Calculated properties

- MgZn2O3 (Imm2), Li on Zn's site: r2SCAN with HSE06 band edges (remark: further charges may be stable) emission width at 300 K (electron capture at charge 0) 0.55 eV
- monoclinic ordered Hf₀.₅Ti₀.₅O₂ (P2/c), O-site vacancy, site 4g at 0.24 0.08 0.59: r2SCAN with HSE06 band edges (remark: further charges may be stable) emission width at 300 K (hole capture at charge +1) 0.62 eV
- monoclinic Hf₃O₃N₂ (Cm), Cl on the O site, site 2a at 0.81 0 0.32: r2SCAN with HSE06 band edges emission width at 300 K (hole capture at charge 0) 0.59 eV
- tetragonal BiAl₂S₄ (P4/nnc), S-site vacancy: r2SCAN with HSE06 band edges emission width at 300 K (hole capture at charge +1) 0.56 eV
- rhombohedral Ba₄Nb₂TeO₁₂ (R3m), Sb on the Te site: r2SCAN with HSE06 band edges emission width at 300 K (electron capture at charge 0) 0.64 eV
- Pb2ZrTiO6 (R3m), Ce on Pb's site, site 3a at 0 0 0.5: r2SCAN with HSE06 band edges (remark: further charges may be stable) emission width at 300 K (electron capture at charge +2) 0.57 eV
- breyite (CaSiO₃) (P1̄), Ca-site vacancy, site 2i at 0.41 0.77 0.35: HSE06 emission width at 300 K (electron capture at charge -1) 0.86 eV
- type-II clathrate Ge (Fd3̄m), substitutional In atom, site 96g at 0.07 0.07 0.37: r2SCAN with HSE06 band edges emission width at 300 K (electron capture at charge 0) 0.17 eV
- Rb2SrThS4 (P2/m), Rb on Sr's site: r2SCAN+rVV10 with HSE06 band edges (remark: further charges may be stable) emission width at 300 K (electron capture at charge 0) 0.45 eV
- pseudowollastonite-type BaGeO₃, K on the Ba site, site 4c at 0.25 0.25 0: r2SCAN with HSE06 band edges (remark: further charges may be stable) emission width at 300 K (electron capture at charge 0) 0.70 eV
- tetragonal ordered Mg₀.₂₅Zn₀.₇₅S (I4̄2m), Gd on the Zn site, site 4d at 0 0.5 0.25: r2SCAN with HSE06 band edges emission width at 300 K (hole capture at charge 0) 0.42 eV
- monoclinic ordered ZnSnAs₀.₅P₁.₅ (C2), As-site vacancy: r2SCAN with HSE06 band edges emission width at 300 K (electron capture at charge +1) 0.21 eV
- rhombohedral ordered Ga₀.₂₅Al₁.₇₅O₃ (R3̄), Al-site vacancy, site 18f at 0.0 0.5 0.15: r2SCAN with HSE06 band edges emission width at 300 K (electron capture at charge -2) 0.85 eV
- monoclinic Sr₂MgTeO₆ (C2/m), Li on the Sr site: r2SCAN with HSE06 band edges emission width at 300 K (electron capture at charge 0) 0.68 eV
- monoclinic CuAlTeS (Cc), S-site vacancy: r2SCAN with HSE06 band edges emission width at 300 K (hole capture at charge -1) 0.23 eV
- orthorhombic Cd₂SiAs₄ (Pnma), As-site vacancy, site 4c at 0.1 0.25 0.96: r2SCAN with HSE06 band edges (remark: further charges may be stable) emission width at 300 K (hole capture at charge -2) 0.23 eV